Q: What does PET-OMat-S (machine-learned potential) give for tetragonal Ge2 Hf2 Ru1 in P4/mbm?
A: The lowest optical phonon at the zone centre (negative if imaginary) is 50.10 cm⁻¹.

Q: What does GGA-PBEsol give for orthorhombic Al1 Co1 Ru1 Ta1 in Pmmm?
A: The net moment is 0.16 μB/atom.

Task: estimate the rMS-RPBEl result for Fe5CoRh2 in I4/mmm (-1.5% biaxial strain in the (001) plane).
Answer: net moment 2.29 μB/atom

Task: estimate the GGA-PBEsol result for hexagonal In6 Sr1 Zn4 in P-6m2.
Answer: bulk modulus 49 GPa

Q: What does MEAM (force field) give for tetragonal Co2 Fe9 Ni1 in P4/mmm?
A: The elastic constant C44 is 130.3 GPa, the Poisson's ratio (Hill average) is 0.331, the longitudinal speed of sound in a polycrystal is 5.946 km/s, the transverse speed of sound in a polycrystal is 2.988 km/s and the elastic Debye temperature is 440.2 K.

Task: estimate the MACE-MPA-0 (machine-learned potential) result for rhombohedral Co3 Fe1 Ni3 in R3m.
Answer: lowest optical phonon at the zone centre (negative if imaginary) 63.36 cm⁻¹

Task: estimate the HSE06 result for monoclinic Ca1 Co1 O8 S2 in C2/m (+0.5% uniaxial strain parallel to [100]).
Answer: longest distance from O to its first shell of neighbours 1.481 Å and mean transverse strain -0.088 %

Q: What does AM05 give for cubic ordered HfZrMo0.75W0.25Ir in P-43m (biaxially strained by +1.5% in the (001) plane)?
A: The density of states within about 0.4 eV of the Fermi level is 0.839 states/eV per atom.